Computed values

Formula; Symmetry; Theory; Enthalpy of formation [eV atom⁻¹]
NaCuZrO₃ (sodium copper zirconium oxide); Cmcm; GGA-PBEsol; -2.18